GdOCl (P-6m2), face: (0 0 1) by r²SCAN, with faces that PET-OMat relaxed and DFT didn't -> formation energy of a 5 nm nanoparticle (slabs relaxed with an MLIP only) -3.098 eV/atom